First-principles data

single Mo adatom on Cu(100) covered by one pseudomorphic Zn layer by r2SCAN+rVV10 (remark: the adatom is metastable, as it's lower once it enters or rearranges the surface; the adatom is partly embedded, or the surface buckles under it; probably depends on the cell's size; the added element's arrangement is assumed) -> energy change on swapping places with a surface atom -1.327 eV